{"formula": "rhombohedral Cd2SeTe", "sg": "R3m", "xc": "r2SCAN+rVV10", "first-neighbor distance r(Cd–Se) [Å]": 2.64, "first-neighbor distance r(Cd–Te) [Å]": 2.78}
{"formula": "monoclinic CrLi2S3", "sg": "C2/c", "xc": "r²SCAN", "first-neighbor distance r(Cr–S) [Å]": 2.37, "first-neighbor distance r(Li–S) [Å]": 2.47}
{"formula": "monoclinic Gd2O11Te4", "sg": "C2/c", "xc": "HSE", "computed lowest direct bandgap [eV]": 4.77, "computed energy gap including spin-orbit interaction [eV]": 4.62}
{"formula": "monoclinic BaPaRb2Se4", "sg": "P2/m", "xc": "HSE", "computed E_g [eV]": 2.32}
{"formula": "orthorhombic LaMgSi3", "sg": "Cmcm", "xc": "r²SCAN", "real part of the dielectric constant at a wavelength of 633 nm": -4.0, "ε_2 at 633 nm": 15}
{"formula": "hexagonal Al3NiSi2Zr3", "sg": "P-62m", "xc": "r²SCAN", "remark": "metallic, and in good metals electrons carry most of the heat", "ratio of bulk modulus to shear modulus": 1.79, "P-wave velocity V_P [km/s]": 6.78, "transverse acoustic velocity [km/s]": 3.84, "average speed of sound [km/s]": 4.27, "characteristic Debye temperature Θ [K]": 500, "lower limit of lattice thermal conductivity [W/(m·K)]": 1.2}
{"formula": "Bi3SbTe6", "sg": "R-3m", "xc": "r2SCAN+rVV10", "effective mass of conduction electrons within the a–b plane [m_e]": 0.13, "electron mass parallel to the c-axis [m_e]": 0.58}
{"formula": "tetragonal BiHf2Zr", "sg": "P4/mmm", "xc": "r²SCAN", "n(Hf 5d) per atom summed over filled states": 3.0, "Hf 5d-band center vs. E_F (occupied states) [eV]": -1.57, "n(Zr 4d) per atom summed over filled states": 3.2, "Zr 4d-band center vs. E_F (occupied states) [eV]": -1.17, "n(Bi 6s) per atom summed over filled states": 1.6, "Bi 6s-band center vs. E_F (occupied states) [eV]": -11.78}